First-principles data

r2SCAN+rVV10 gives the band of the umbrella of CH3 bonded to Si (one mode per cell) at the reacting site after the step SiH3CH3(g) → SiH2CH3* + H* (at the two atoms of one dimer (bare Si and bare Si)) on clean Si(001)-(2×1) surface (2.4 nm² supercell) (remark: not checked against measurements; this method's intensities are noisy on Si and Ge, and weak ones by twofold or more; the product may have lower forms) an IR intensity per cell with the field normal to the surface of 0.0 km/mol. DFT-PBEsol predicts that the band of the antisymmetric deformation of CH3 bonded to N (8 modes per cell) at the reacting site before the step O-Hf(C5H5)(NMe2)2* → O-HfH(C5H5)(NMe2)* + MeN=CH2 (earlier: HfCp(NMe2)3 binds at O-H and loses NMe2 as HNMe2) on (101) surface of α-cristobalite SiO₂ with 4.9 Q³ silanols/nm² (1.6 nm² supercell) (remark: not checked against measurements; rough, from few k-points) has an absolute IR intensity A per cell (E ∥ surface, both directions summed) of 90 km/mol. rev-vdW-DF2 gives the band of the twist of SiH2 bonded to C and Ge (mixed with the rock of CH3 bonded to Si; one mode per cell) at the reacting site after the step SiH3CH3(g) → SiH2CH3* + H* (at two bonded surface atoms (bare Ge and bare Ge)) on otherwise H-saturated Ge(110) surface (1.4 nm² supercell) (remark: not checked against measurements; the product may have lower forms) an IR intensity per cell with the field normal to the surface of 0.4 km/mol. DFT-PBEsol predicts that the band of the Al-N stretch of NH2 bonded to Al (mixed with the motion of the slab's own bonds; one mode per cell) on AlN(10-10), with one NH2 on each top Al and one H on each top N (0.9 nm² cell) (remark: not checked against measurements; rough, from few k-points) has an absolute IR intensity A per cell (E ∥ surface, both directions summed) of 370 km/mol. rev-vdW-DF2 gives the band of the rock of CH3 bonded to Si (the 3rd highest in wavenumber of 3 such; one mode per cell) at the reacting site after the step O-H* + SiMe3Cl → O-SiMe3* + HCl on hydroxylated α-Al₂O₃(0001) with a bridging OH density of 15.3 nm⁻² (1.4 nm² supercell) (remark: not checked against measurements; the product may have lower forms) an IR intensity per cell with the field normal to the surface of 0.0 km/mol. r2SCAN+rVV10 gives the band of the skeletal bend at B bonded to two F and Ru (the higher in wavenumber of 2 such; one mode per cell) at the reacting site before the step F* + BF2* → BF3 (earlier: BF3 dissociates at its bond to F) on Ru(0001) with no preadsorbed species (1.0 nm² supercell) (remark: not checked against measurements) an IR intensity per cell with the field normal to the surface of 12 km/mol. DFT-PBEsol gives the band of the Si-N stretch of NH2 bonded to Si (mixed with the motion of the slab's own bonds; rock of NH2 bonded to Si; one mode per cell) at the reacting site after the step N-MoF5* + N2H4 → N-MoF4(NHNH2)* + HF (earlier: MoF6 binds at N-H and loses F as HF; one surface proton had also moved) on β-Si₃N₄(0001) (NH₂: 6.0 nm⁻², NH: 6.0 nm⁻²) (1.5 nm² supercell) (remark: not checked against measurements; the product may have lower forms) an IR intensity per cell with the field normal to the surface of 5.9 km/mol. r2SCAN+rVV10 predicts that the band of the O-H stretch of hydrogen-bonded OH bonded to two Hf and Mo (one mode per cell) at the reacting site after the step Mo(CO)6 → Mo(CO)5* + CO on hydroxylated m-HfO₂(-111) surface (OH coverage: 2.3 nm⁻² terminal, 2.3 nm⁻² bridging) (1.3 nm² supercell) (remark: not checked against measurements; the product may have lower forms) has an IR intensity per cell with the field normal to the surface of 0.0 km/mol.